DFT results

Crystal, Space group, Case, Theory, Remark, ²⁹Si Fermi contact term [MHz], ²⁹Si dipolar hyperfine coupling T (A∥ = a_iso + 2T) [MHz]
alpha-quartz SiO2, P3221, "B on Si's site next to B on Si's site, charge -1, spin 1/2, about C1 symmetry, nucleus: Si with 4 O at 1.60 to 1.63 Å, 3.81 Å from the atom with the most spin", PBEsol on HSE06 geometries, the isotropic part lacks core polarization, -0.20, -0.66
sinoite (disilicon dinitride oxide), -, "H interstitial defect, charge 0, spin 1/2, about Cs symmetry, nucleus: Si with 1 O at 1.62 Å and 3 N at 1.72 to 1.73 Å, 2.87 Å from the atom with the most spin, mean of 2 alike", HSE06, this charge is never the stable one; the isotropic part lacks core polarization, -1.31, -0.53
β-silicon nitride, -, "Si-site B neighboring N-site O, charge -1, spin 1/2, on the N site with 3 Si at a mean 1.74 Å, about C1 symmetry, nucleus: Si with 4 N at 1.72 to 1.76 Å, 3.1 Å from the atom with the most spin", PBEsol on HSE06 geometries, this charge is never the stable one; the isotropic part lacks core polarization, -99.6, -3.89
silicon-I, -, "B interstitial defect, charge 0, spin 1/2, about Cs symmetry, nucleus: Si with 1 B at 1.98 Å and 3 Si at 2.36 to 2.52 Å, part of the defect, 1.98 Å from the atom with the most spin", r2SCAN on HSE06 geometries, this charge is never the stable one; the isotropic part lacks core polarization, -32.4, -10.8
4H-silicon carbide, -, "C-site B neighboring C-site O, 4H polytype, charge 0, spin 1/2, on the hexagonal site of C and the quasi-cubic site of C, about Cs symmetry, nucleus: Si with 4 C at 1.86 to 1.89 Å, 2.9 Å from the atom with the most spin, mean of 2 alike", DD-PBE0 on HSE06 geometries, the isotropic part lacks core polarization, -40.8, -1.88
zinc-blende SiGe, -, "Si-site Cu, an ordered alloy, charge -2, spin 1/2, about Cs symmetry, nucleus: Si with 4 Ge at 2.40 to 2.41 Å, 6.12 Å from the atom with the most spin, mean of 2 alike", PBEsol on HSE06 geometries, the isotropic part lacks core polarization, -8.21, -1.62